First-principles data

Task: estimate the rSCAN result for vanadium niobium tantalum silicide (VNbTa2Si2) in Amm2 (external pressure of 6 GPa).
Answer: volume 15 Å3/atom

Task: estimate the DFT (PBE) result for Sr2ZrTiO6 in Fm-3m.
Answer: volume 13 Å3/atom